We ran r2SCAN+rVV10 on a C atom (in C4H10Al; bonded to 3 H and C; one of 2 alike) of reacted AlEt3 (split into C4H10Al (on O) and C2H5 (on Si)) on dried amorphous SiO2, with strained, exposed Si and 1.4 free OH per nm² (coverage 0.69 per nm²) (remark: one small patch, and a learned potential made the glass; the surface is metastable, as it has a lower form; other products may be lower) and found that its d_C-H is 1.09 Å, its length of the C–C bond is 1.54 Å and its height h above the top non-H atom of the adsorbate-free slab is 1.7 Å. When a C atom (bonded to 2 H, N and C; one of 2 alike) of intact adsorbed trimethyl(pyrrolidino)silane on (-111)-oriented monoclinic HfO2 after surface hydroxylation (2.3 × 10¹⁴ terminal and 2.3 × 10¹⁴ bridging OH groups/cm²) (θ = 0.76 nm⁻²) is calculated with r2SCAN+rVV10, the d_C-H is 1.09 Å, the d_C-N is 1.52 Å, the length of the C–C bond is 1.53 Å and the height h above the top non-H atom of the adsorbate-free slab is 1.5 Å. We ran r2SCAN+rVV10 on a C atom (bonded to 2 H and 2 C; C-C 1.52 Å) of intact adsorbed BuNH2 on bare (110)-oriented molybdenum surface (θ = 0.89 nm⁻²) and found that its d_C-H is 1.10 Å and its height h above the top non-H atom of the adsorbate-free slab is 3.8 Å. When a C atom (in C3H8HfN; bonded to 3 H and N) of the adsorbed product of the step O-H* + (O)2Hf(NEtMe)2* → (O)3Hf(NEtMe)* + HNEtMe (earlier: Hf(NEtMe)4 binds at O-H and loses NEtMe as HNEtMe, then the grafted group loses NEtMe as HNEtMe to another O-H) on hydroxylated α-Al2O3 (0001) facet with bridge-bonded OH at a surface concentration of 15.3/nm² (θ = 0.73 nm⁻²) is calculated with r2SCAN+rVV10 (remark: the product may have lower forms), the d_C-H is 1.10 Å, the d_C-N is 1.45 Å and the height h above the top non-H atom of the adsorbate-free slab is 3.5 Å. When a C atom (bonded to H and 2 C, and to 2 Ru of the surface) of intact adsorbed (benzene)(1,3-cyclohexadiene)ruthenium on bare (0001)-oriented ruthenium surface (θ = 0.99 nm⁻²) is calculated with r2SCAN+rVV10 (remark: partly dissociated, with a bond stretched by over 18%; at best metastable, as a reacted form is lower), the d_C-H is 1.15 Å, the length of the C–C bond is 1.46 Å, the shortest adsorbate–surface C–Ru distance is 2.30 Å, the maximum bond length r_max(C–Ru_surf) is 2.33 Å and the height h above the top non-H atom of the adsorbate-free slab is 1.8 Å. When a C atom (bonded to H and 2 N) of intact adsorbed imidazole on TiN(100) (clean surface) (θ = 0.86 nm⁻²) is calculated with r2SCAN+rVV10, the d_C-H is 1.08 Å, the min. C-N bond distance is 1.32 Å, the maximum C–N bond length is 1.35 Å and the height h above the top non-H atom of the adsorbate-free slab is 2.9 Å. When a C atom (in C5H2F6O2; bonded to H and 2 C) of reacted hexafluoroacetylacetone (enol) (inserted into a surface Si-Si bond) on Si(100)-(2×1) with one OH and one H coadsorbed on each dimer in a non-alternating arrangement along the row (θ = 0.85 nm⁻²) is calculated with r2SCAN+rVV10 (remark: other products may be lower), the d_C-H is 1.08 Å, the minimum C–C bond length is 1.33 Å, the length of the longest carbon–carbon bond is 1.51 Å and the height h above the top non-H atom of the adsorbate-free slab is 0.9 Å.